Q: What does PBE0-D3(BJ)/SMD//B3LYP-D4 give for aqueous Si–N bond cleavage in SiF3-NHSi(NH2)3 (Si3N4 cluster model) by H2O with the assistance of H3PO4 (3 additional explicit water molecules, 1 M etchant, associative mechanism) (remark: this method missed its lab check; the change with temperature is unreliable; ωB97M-V's Si-N barriers are far below those from measured etch rates)?
A: The decadic logarithm of the Eyring–Polanyi rate per bond in s⁻¹ at 80 °C with etchant at 1 mol dm⁻³ is 9.8 and the decadic logarithm of the Eyring–Polanyi rate per bond in s⁻¹ at 160 °C with etchant at 1 mol dm⁻³ is 9.4.

Task: estimate the ωB97M-V/C-PCM//B3LYP-D4 result for the wet-etch reaction in which aqueous HF2⁻ breaks the Si-Si bond of silicon modeled as a SiH(SiH3)2-SiH3 cluster (1 additional explicit water molecule(s), etchant 1 mol/L, associative pathway) (remark: this method missed its lab check; the change with temperature is unreliable; rough, as its top isn't a saddle; with so few waters the barrier may be far off).
Answer: decadic logarithm of the Eyring–Polanyi rate per bond in s⁻¹ at 80 °C with etchant at 1 mol dm⁻³ -5.3

Task: estimate the LC-ωPBE-D3(BJ)/SMD//B3LYP-D4 result for aqueous-phase rupture of the Ge–Si linkage in Ge(OH)3-SiH3, a cluster mimicking SiGe, by OH⁻ in the presence of N(CH3)4⁺ (associative reaction path, 1 M etchant as a preformed complex, 3 added explicit waters) (remark: this method missed its lab check; the change with temperature is unreliable; ωB97M-V's barriers for Ge and SiGe are far above those from measured etch rates).
Answer: log10 of the Eyring rate constant per bond (s⁻¹) at 80 °C and 1 M preassociated etchant -1.7

Q: What does ωB97M-V/C-PCM//B3LYP-D4 give for the oxidative reaction of the HO2⁻ ion with the Ge–Ge linkage of GeH2(GeH3)–GeH3 (a molecular model of germanium) in aqueous medium (oxidation by a one-step mechanism, 1 mol dm⁻³ etchant, 6 explicit water molecules added) (remark: this method missed its lab check; the change with temperature is unreliable; probably too high, as this functional overestimates saddles with a long O-O bond; ωB97M-V's barriers for Ge and SiGe are far above those from measured etch rates)?
A: The decadic logarithm of the Eyring–Polanyi rate per bond in s⁻¹ at 80 °C with etchant at 1 mol dm⁻³ is -6.6.

Q: What does r2SCAN-D4/SMD//B3LYP-D4 give for the reaction of the F⁻ anion with ScCl2(H2O)–NHSc(OH)2(H2O) (model compound for ScN) that cleaves the Sc–N linkage in water (pathway with the entering group first bound to the metal, at 1 M etchant with 3 more explicit waters) (remark: this method missed its lab check; the change with temperature is unreliable; the metal has fewer neighbors than in many solids, so may react far more easily than its film; the metal may hold too few waters; ωB97M-V's barriers on metals are below measured ones; forms with a further bridge, which can be much lower, were left out)?
A: The decadic logarithm of the Eyring–Polanyi rate per bond in s⁻¹ at 80 °C with etchant at 1 mol dm⁻³ is 5.1.

Task: estimate the r2SCAN-D4/SMD//B3LYP-D4 result for Si-Si bond cleavage in SiF3-SiH(SiH3)2 (a cluster model of silicon) by F⁻ in aqueous solution (3 additional explicit water molecules, 1 M etchant, associative mechanism) (remark: this method missed its lab check; the change with temperature is unreliable).
Answer: decadic logarithm of the Eyring–Polanyi rate per bond in s⁻¹ at 80 °C with etchant at 1 mol dm⁻³ 5.4

Q: What does PBE0-D3(BJ)/SMD//B3LYP-D4 give for the aqueous cleavage of the Si-O bond of SiF-O at a corner of the prism Si6O9, on the edge between its two triangles, whose other corners bear H (a cluster model of SiO2) by OH⁻ (3 additional explicit water molecules, 1 M etchant, associative mechanism) (remark: this method missed its lab check; the change with temperature is unreliable)?
A: The decadic logarithm of the Eyring–Polanyi rate per bond in s⁻¹ at 80 °C with etchant at 1 mol dm⁻³ is 3.8.

Q: What does PBE0-D3(BJ)/SMD//B3LYP-D4 give for the aqueous oxidation of the Si-Si bond of Si(SiH3)(OH)2-SiH3 (a cluster model of silicon) by H2O2 (2 further explicit waters, etchant at 1 mol/L, multistep oxidation) (remark: this method missed its lab check; the change with temperature is unreliable)?
A: The decadic logarithm of the Eyring–Polanyi rate per bond in s⁻¹ at 80 °C with etchant at 1 mol dm⁻³ is -0.2.

Task: estimate the PBE0-D3(BJ)/SMD//B3LYP-D4 result for cleavage of the Si–O bond in Si(CH3)(OH)2-OSiH3, a molecular model of low-k organosilicate glass, by the OH⁻ ion in water (no extra explicit waters, [etchant] = 1 mol/L, by an associative mechanism) (remark: this method missed its lab check; the change with temperature is unreliable; with so few waters the barrier may be far off).
Answer: decadic logarithm of the Eyring–Polanyi rate per bond in s⁻¹ at 80 °C with etchant at 1 mol dm⁻³ 3.5

Q: What does ωB97M-V/SMD//B3LYP-D4 give for the Si–Si bond of the Si cluster SiH(SiH3)2–SiH3 oxidized by aqueous H2O2 in the presence of H3O⁺ (3 more explicit waters, c(etchant) = 1 mol/L, etchant preassembled, oxidation in one step) (remark: this method missed its lab check)?
A: The log10 of the Eyring rate constant per bond (s⁻¹) at 25 °C and 1 M preassociated etchant is -10.7.

Q: What does PBE0-D3(BJ)/SMD//B3LYP-D4 give for the aqueous cleavage of the Si-Si bond of Si(OH)3-SiH2PH2 (a cluster model of phosphorus-doped silicon) by HF (3 further explicit waters, etchant at 1 mol/L, associative path) (remark: this method missed its lab check; the change with temperature is unreliable)?
A: The decadic logarithm of the Eyring–Polanyi rate per bond in s⁻¹ at 80 °C with etchant at 1 mol dm⁻³ is 0.5.

Q: What does LC-ωPBE-D3(BJ)/SMD//B3LYP-D4 give for the aqueous cleavage of the Ga-Sb bond of Ga(OH)2(H2O)-SbH2 (a cluster model of GaSb) by HBr (3 further explicit waters, etchant at 1 mol/L, its parts already together, a path on which the metal first binds the new group) (remark: this method missed its lab check; the change with temperature is unreliable; the metal has fewer neighbors than in many solids, so may react far more easily than its film; the metal may hold too few waters; ωB97M-V's barriers on metals are below measured ones)?
A: The log10 of the Eyring rate constant per bond (s⁻¹) at 80 °C and 1 M preassociated etchant is -1.1.

Task: estimate the PBE0-D3(BJ)/SMD//B3LYP-D4 result for H2SO4-induced Ti–N bond rupture in the oxidized titanium nitride surface model Ti(OH)3-NHTi(OH)3 under aqueous conditions (explicit solvation by 3 extra waters, 1 molar etchant in preassociated form, bond from metal to entering group formed first) (remark: this method missed its lab check; the metal has fewer neighbors than in many solids, so may react far more easily than its film; the metal may hold too few waters; ωB97M-V's barriers on metals are below measured ones; forms with a further bridge, which can be much lower, were left out).
Answer: log10 of the Eyring rate constant per bond (s⁻¹) at 25 °C and 1 M preassociated etchant 6.7

Q: What does ωB97M-V/C-PCM//B3LYP-D4 give for Y-O bond breaking by H2O2(aq), without O-O scission, in Y2O3 modeled as an Y(OH)F(H2O)-OY(OH)2(H2O) cluster (pathway with the entering group first bound to the metal, at 1 M etchant with 3 more explicit waters) (remark: this method missed its lab check; the change with temperature is unreliable; the metal has fewer neighbors than in many solids, so may react far more easily than its film; the metal may hold too few waters; ωB97M-V's barriers on metals are below measured ones; forms with a further bridge, which can be much lower, were left out)?
A: The decadic logarithm of the Eyring–Polanyi rate per bond in s⁻¹ at 80 °C with etchant at 1 mol dm⁻³ is 4.1.

Task: estimate the ωB97M-V/C-PCM//B3LYP-D4 result for the aqueous reaction of water with the InN model cluster In(OH)2(H2O)-NHIn(OH)2(H2O) that breaks the In–N bond (hydrolysis in pure H₂O, 3 explicit waters in addition to the reactants) (remark: this method missed its lab check; the change with temperature is unreliable; the metal has fewer neighbors than in many solids, so may react far more easily than its film; the metal may hold too few waters; ωB97M-V's barriers on metals are below measured ones; forms with a further bridge, which can be much lower, were left out).
Answer: log10 of the pseudo-first-order Eyring rate constant per bond in s⁻¹ at 80 °C in pure water 4.5 and log10 of the pseudo-first-order Eyring rate constant per bond in s⁻¹ at 160 °C in pure water 5.9

Task: estimate the LC-ωPBE-D3(BJ)/SMD//B3LYP-D4 result for HF2⁻ attack on a Si(GeH3)(OH)F-GeH3 cluster representing SiGe with Si–Ge bond rupture in aqueous medium (3 additional explicit water molecules, 1 M etchant, associative mechanism) (remark: this method missed its lab check; the change with temperature is unreliable; the vibrations don't confirm a saddle; ωB97M-V's barriers for Ge and SiGe are far above those from measured etch rates).
Answer: decadic logarithm of the Eyring–Polanyi rate per bond in s⁻¹ at 80 °C with etchant at 1 mol dm⁻³ 2.0

Task: estimate the r2SCAN-D4/SMD//B3LYP-D4 result for the aqueous oxidation of the Si-Ge bond of Si(GeH3)3-GeH3 (a cluster model of SiGe) by peracetic acid with HF (3 further explicit waters, etchant at 1 mol/L, its parts already together, one-step oxidation) (remark: this method missed its lab check; the change with temperature is unreliable; ωB97M-V's barriers for Ge and SiGe are far above those from measured etch rates).
Answer: log10 of the Eyring rate constant per bond (s⁻¹) at 80 °C and 1 M preassociated etchant -2.7

Task: estimate the PBE0-D3(BJ)/SMD//B3LYP-D4 result for the aqueous cleavage of the Hf-O bond of Hf(OH)3-OHf(OH)3 (a cluster model of HfO2) by HO2⁻ (keeping its O-O bond) (3 further explicit waters, etchant at 1 mol/L, a path on which the metal first binds the new group) (remark: this method missed its lab check; the change with temperature is unreliable; the metal has fewer neighbors than in many solids, so may react far more easily than its film; the metal may hold too few waters; ωB97M-V's barriers on metals are below measured ones; forms with a further bridge, which can be much lower, were left out).
Answer: decadic logarithm of the Eyring–Polanyi rate per bond in s⁻¹ at 80 °C with etchant at 1 mol dm⁻³ 7.4

Q: What does r2SCAN-D4/SMD//B3LYP-D4 give for the aqueous cleavage of the Ge-O bond of GeF3-OSi(OH)3 (a cluster model of a silicate of Ge) by HF (3 further explicit waters, etchant at 1 mol/L, associative path) (remark: this method missed its lab check; the change with temperature is unreliable)?
A: The decadic logarithm of the Eyring–Polanyi rate per bond in s⁻¹ at 80 °C with etchant at 1 mol dm⁻³ is 6.2.

Task: estimate the ωB97M-V/C-PCM//B3LYP-D4 result for the aqueous oxidation of the Si-Si bond of SiH3-SiH3 (a cluster model of silicon) by HO2⁻ (no further explicit waters, etchant at 1 mol/L, multistep oxidation) (remark: this method missed its lab check; the change with temperature is unreliable; with so few waters the barrier may be far off).
Answer: decadic logarithm of the Eyring–Polanyi rate per bond in s⁻¹ at 80 °C with etchant at 1 mol dm⁻³ 7.1

Q: What does PBE0-D3(BJ)/SMD//B3LYP-D4 give for wet-chemical oxidation of the Si-Si bond in the native-oxide-on-silicon model cluster SiH(OSiH3)(SiH3)-SiH3 by aqueous H2O2 containing NH3 (3 more explicit waters, c(etchant) = 1 mol/L, etchant preassembled, oxidation in multiple steps) (remark: this method missed its lab check; the change with temperature is unreliable)?
A: The log10 of the Eyring rate constant per bond (s⁻¹) at 80 °C and 1 M preassociated etchant is 5.3.

Task: estimate the ωB97M-V/C-PCM//B3LYP-D4 result for the aqueous reaction of water with the SiO2 model cluster Si(OH)3-OSi(OH)3 that breaks the Si–O bond (associative mechanism, in pure water, 6 extra water molecules treated explicitly) (remark: this method missed its lab check; the change with temperature is unreliable).
Answer: log10 of the pseudo-first-order Eyring rate constant per bond in s⁻¹ at 80 °C in pure water -0.1 and log10 of the pseudo-first-order Eyring rate constant per bond in s⁻¹ at 160 °C in pure water 0.4

Q: What does PBE0-D3(BJ)/SMD//B3LYP-D4 give for aqueous HF2⁻ attack on the Si-H bond of Si(SiH3)(OH)2-H, a cluster model of silicon, in the presence of NH4⁺ (associative reaction path, 1 M etchant as a preformed complex, 3 added explicit waters) (remark: this method missed its lab check; the change with temperature is unreliable)?
A: The log10 of the Eyring rate constant per bond (s⁻¹) at 80 °C and 1 M preassociated etchant is 3.0.

Q: What does ωB97M-V/C-PCM//B3LYP-D4 give for the aqueous cleavage of the Si-Si bond of SiH(OSiH3)(SiH3)-SiH3 (a cluster model of silicon's native oxide) by acid hydrolysis with H3O⁺ (3 more waters included explicitly, 1 mol dm⁻³ etchant, proceeds directly with no adduct) (remark: this method missed its lab check; the change with temperature is unreliable; probably too high, as the hydronium must stay beside the bond)?
A: The decadic logarithm of the Eyring–Polanyi rate per bond in s⁻¹ at 80 °C with etchant at 1 mol dm⁻³ is -14.9 and the decadic logarithm of the Eyring–Polanyi rate per bond in s⁻¹ at 160 °C with etchant at 1 mol dm⁻³ is -11.7.

Q: What does DLPNO-CCSD(T)/CBS//B3LYP-D4 plus ωB97M-V/SMD solvation give for the aqueous oxidation of the Si-Si bond of SiH(NH2)2-SiH3 (a cluster model of silicon-rich nitride) by H2O2 (3 further explicit waters, etchant at 1 mol/L, multistep oxidation) (remark: this method missed its lab check; the change with temperature is unreliable; rough, as its top isn't a saddle)?
A: The decadic logarithm of the Eyring–Polanyi rate per bond in s⁻¹ at 80 °C with etchant at 1 mol dm⁻³ is 1.5.

Q: What does ωB97M-V/C-PCM//B3LYP-D4 give for NH2O⁻-induced Ge–Ge cleavage of Ge(GeH3)3-GeH3 in water (cluster model for Ge) (3 more waters included explicitly, 1 mol dm⁻³ etchant, proceeds directly with no adduct) (remark: this method missed its lab check; the change with temperature is unreliable; ωB97M-V's barriers for Ge and SiGe are far above those from measured etch rates)?
A: The decadic logarithm of the Eyring–Polanyi rate per bond in s⁻¹ at 80 °C with etchant at 1 mol dm⁻³ is -8.6.

Task: estimate the ωB97M-V/C-PCM//B3LYP-D4 result for the hydrolysis of the Si-Si bond in Si(SiH3)(OH)2-SiH3 (a cluster model of silicon) in aqueous solution (direct pathway with no adduct intermediate, in pure water, 2 extra water molecules treated explicitly) (remark: this method missed its lab check; the change with temperature is unreliable; a lower path may exist).
Answer: log10 of the pseudo-first-order Eyring rate constant per bond in s⁻¹ at 80 °C in pure water -3.6 and log10 of the pseudo-first-order Eyring rate constant per bond in s⁻¹ at 160 °C in pure water -2.0

Q: What does ωB97M-V/C-PCM//B3LYP-D4 give for the aqueous cleavage of the Si-O bond of Si(OSiH3)F2-OSiH3 (a cluster model of SiO2) by acid hydrolysis with H3O⁺ (no further explicit waters, etchant at 1 mol/L, associative path) (remark: this method missed its lab check; the change with temperature is unreliable; with so few waters the barrier may be far off)?
A: The decadic logarithm of the Eyring–Polanyi rate per bond in s⁻¹ at 80 °C with etchant at 1 mol dm⁻³ is -1.0 and the decadic logarithm of the Eyring–Polanyi rate per bond in s⁻¹ at 160 °C with etchant at 1 mol dm⁻³ is 0.4.

Q: What does PBE0-D3(BJ)/SMD//B3LYP-D4 give for Si-Br acid hydrolysis of Si(SiH3)3-Br with H3O⁺ (halogen-etched Si cluster model, aqueous) (4 additional explicit water molecules, 1 M etchant, associative mechanism) (remark: this method missed its lab check; the change with temperature is unreliable; rough, as its top isn't a saddle; probably too high, as the hydronium must stay beside the bond)?
A: The decadic logarithm of the Eyring–Polanyi rate per bond in s⁻¹ at 80 °C with etchant at 1 mol dm⁻³ is 3.7 and the decadic logarithm of the Eyring–Polanyi rate per bond in s⁻¹ at 160 °C with etchant at 1 mol dm⁻³ is 3.6.

Q: What does r2SCAN-D4/SMD//B3LYP-D4 give for HF2⁻ attack on a MoO2(OH)-OMoO2OH cluster representing MoO3 with Mo–O bond rupture in aqueous medium (without additional explicit water molecules, etchant 1 mol L⁻¹, route in which the metal binds the incoming group first) (remark: this method missed its lab check; the change with temperature is unreliable; another path, with a much lower barrier, may be taken instead; the metal has fewer neighbors than in many solids, so may react far more easily than its film; the metal may hold too few waters; with so few waters the barrier may be far off; ωB97M-V's barriers on metals are below measured ones; forms with a further bridge, which can be much lower, were left out)?
A: The decadic logarithm of the Eyring–Polanyi rate per bond in s⁻¹ at 80 °C with etchant at 1 mol dm⁻³ is 11.0.

Q: What does ωB97M-V/C-PCM//B3LYP-D4 give for the aqueous Y(OH)2(H2O)-OY(OH)2(H2O) + HF + H3O⁺ reaction (Y–O cleavage, Y2O3 cluster model) (explicit solvation by 3 extra waters, 1 molar etchant in preassociated form, bond from metal to entering group formed first) (remark: this method missed its lab check; the change with temperature is unreliable; the metal has fewer neighbors than in many solids, so may react far more easily than its film; the metal may hold too few waters; ωB97M-V's barriers on metals are below measured ones; forms with a further bridge, which can be much lower, were left out)?
A: The log10 of the Eyring rate constant per bond (s⁻¹) at 80 °C and 1 M preassociated etchant is 4.6.

Q: What does r2SCAN-D4/SMD//B3LYP-D4 give for the reaction of HF with Al(NH2)2(NH3)–NHAl(NH2)2(NH3) (model compound for AlN) that cleaves the Al–N linkage in aqueous solution (pathway with the entering group first bound to the metal, at 1 M etchant with 3 more explicit waters) (remark: this method missed its lab check; the change with temperature is unreliable; the metal has fewer neighbors than in many solids, so may react far more easily than its film; the metal may hold too few waters; ωB97M-V's barriers on metals are below measured ones; forms with a further bridge, which can be much lower, were left out)?
A: The decadic logarithm of the Eyring–Polanyi rate per bond in s⁻¹ at 80 °C with etchant at 1 mol dm⁻³ is 5.9.